compound	symmetry	theory	result
zirconium titanate	P2_1, No. 4	DFT-r2SCAN	volume 10.4 Å³ per atom
Al7P2As3Sb2	Cm	DFT-HSE06	calculated smallest direct gap 1.307 eV